Computed values

* rhombohedral C₄Ni₃O₁₂Sr (R32): r2SCAN+U mean Bader charge (Sr) 1.68 e, mean Bader charge (Ni) 1.44 e, mean Bader charge (C) 2.38 e, mean Bader charge (O) -1.29 e
* RbNa3Pa4S12 (Im-3): r2SCAN+rVV10 mean Bader charge (Rb) 0.83 e, mean Bader charge (Na) 0.88 e, mean Bader charge (Pa) 2.36 e, mean Bader charge (S) -1.08 e
* monoclinic Ba₂O₆PuRb (P2₁/c): r2SCAN+U mean Bader charge (Rb) 0.85 e, mean Bader charge (Ba) 1.61 e, mean Bader charge (Pu) 2.72 e, mean Bader charge (O) -1.13 e
* trigonal As₂AuNi (P3̄m1): DFT-r2SCAN mean Bader charge (Ni) 0.13 e, mean Bader charge (Au) -0.15 e, mean Bader charge (As) 0.01 e